Cd4BeS4Se [R3m] by PET-OMat-S (machine-learned potential) → volume per atom 24.5 A^3/atom
BeZn3Te4 [P-4m2] by DFT-PBEsol (remark: without LO-TO splitting) → highest optical phonon frequency at Γ 459 cm⁻¹
VSb₂ [I4/mcm, tetragonal], cell parameters taken from FeSb₂ by DFT-HSE06 → lowest Γ-point phonon frequency excluding acoustic modes (imaginary reported as negative) 100.7 cm⁻¹
Hf2WRu [P4/mmm] by DFT-r2SCAN → density of electronic states g(E) within roughly 0.2 eV on either side of the Fermi level 0.740 states/eV per atom, mean magnitude of the group velocity on the Fermi surface 5.569 10⁵ m/s, Drude plasma energy ħω_p averaged over directions 6.615 eV, ħω_p,ab 6.901 eV, intraband plasma energy for polarisation parallel to the c axis 6.003 eV, orientationally averaged ρλ figure of merit 7.608 10⁻¹⁶ Ω m²